- NbTeSe (R3m): r²SCAN+rVV10 computed band gap with spin-orbit coupling 0.00 eV
- TaPa3K4N8 (R-3m): HSE06 hybrid DFT computed band gap with spin-orbit coupling 2.30 eV
- In4PtPd15 (P4/mmm): r2SCAN meta-GGA computed band gap with spin-orbit coupling 0.00 eV
- GaPtTb (Pnma): r2SCAN meta-GGA (remark: 4f levels left out) computed band gap with spin-orbit coupling 0.00 eV
- PbHf2C (P63/mmc): r2SCAN meta-GGA computed band gap with spin-orbit coupling 0.00 eV
- AlIrSc (P-62m): r2SCAN meta-GGA computed band gap with spin-orbit coupling 0.00 eV
- BaHfAs2 (R-3m): r²SCAN+rVV10 computed band gap with spin-orbit coupling 0.00 eV
- Sn2AuZr (P4/nmm): r2SCAN meta-GGA computed band gap with spin-orbit coupling 0.00 eV